{"compound": "TiMo", "space_group": "Pm-3m", "system": "Zr substituting for Ti, 1 in 16", "method": "MACE-MPA-0 (machine-learned potential)", "substitutional energy [eV]": 0.46}
{"compound": "cerussite (PbCO₃)", "space_group": "Pnma", "system": "(001) slab, 8.6 Å thick film", "method": "HSE06@PBE", "theoretical E_g^dir [eV]": 4.995, "lab value": "bulk PbCO3 (Pnma): band gap 4.4 eV"}